GaTi (space group Pnma); WC (remark: doubtful: it includes the strain energy of another functional's geometry); energy relative to the P4/mmm structure 43.86 meV/atom
TaWMo2N4 (space group P-3m1), at 12 GPa; SevenNet-0 (machine-learned potential); volume 10.2 Å³ per atom
Ag2BaO2 (space group I4_1/amd); DD-r2SCANH; calculated smallest direct gap 3.554 eV
Ge2W (space group I4/mmm); HSE06 hybrid DFT; volume 14.9 Å³ per atom